{"formula": "underdense amorphous InGaZnO₄ of density 5.53 g/cm³", "case": "O atom (bonded to 1 In and 2 Zn; 2.43 Å from the defect) at interstitial H (charge -1; as a hydroxyl; nearest metals Zn at 2.5 Å, Zn at 2.5 Å, Zn at 2.7 Å, Zn at 3.2 Å and Zn at 3.6 Å)", "xc": "LAK on r²SCAN geometries", "remark": "such values missed their lab check; a learned potential made the glass; it may ionize in a larger cell; metals trap two of the electrons, and in HSE06 such forms are almost never as stable as charge +1; includes a lasting rearrangement of the glass", "C_Q(¹⁷O) [MHz]": 4.58}
{"formula": "amorphous In-Ga-Zn oxide (In:Ga:Zn = 2:1:1)", "case": "O atom (bonded to 3 In at 2.05 to 2.17 Å), defect-free, quenched sample 2", "xc": "LAK on r²SCAN geometries", "remark": "such values missed their lab check; a learned potential made the glass", "C_Q(¹⁷O) [MHz]": -1.99}